DFT results

Calculations on NiSn in P63/mmc (+0.75% uniaxial strain along [0001]) with GGA-PBEsol yield a DOS near E$_{F}$ (about ±0.2 eV) of 0.522 states/eV per atom, a mean Fermi speed of 6.981 10⁵ m/s, a strain energy E$_{s}$ of 0.376 meV/atom and a uniaxial stress (tension positive) of 1.013 GPa.